Formula	Space group	Method	Remark	Result
monoclinic Cu2HfSe3	C2/m	r2SCAN+SOC	The undoped crystal's own electrons and holes change the coefficient by 10 μV/K or more up to 10¹⁸ per cm³ at 600 K and up to 10¹⁹ at 900 K, and the second set's often at heavier doping and lower temperature too. Those values, of which some even have their sign reversed, hang on the gap, and on giving electrons and holes the same relaxation time. r2SCAN usually makes a gap too narrow. HSE06 gives these bands a gap of 1.21 eV	undoped thermopower S at 600 K with relaxation time inversely proportional to the DOS -356 uV/K; undoped thermopower S at 900 K with relaxation time inversely proportional to the DOS -320 uV/K
cubic ordered GaSb0.125As0.875	F-43m	r2SCAN+SOC	The undoped crystal's own electrons and holes change the coefficient by 10 μV/K or more up to 10¹⁸ per cm³ at 600 K and up to 10¹⁹ at 900 K, and the second set's often at heavier doping and lower temperature too. Those values, of which some even have their sign reversed, hang on the gap, and on giving electrons and holes the same relaxation time. r2SCAN usually makes a gap too narrow. HSE06 gives these bands a gap of 0.83 eV	undoped thermopower S at 300 K with relaxation time inversely proportional to the DOS -669 uV/K; undoped thermopower S at 600 K with relaxation time inversely proportional to the DOS -322 uV/K; undoped thermopower S at 900 K with relaxation time inversely proportional to the DOS -210 uV/K
orthorhombic CaZn3O4	Amm2	r2SCAN+SOC	-	undoped thermopower S at 900 K with relaxation time inversely proportional to the DOS -900 uV/K
Ca2ZnP2	Cmc21	HSE06+SOC	-	undoped thermopower S at 900 K with relaxation time inversely proportional to the DOS -699 uV/K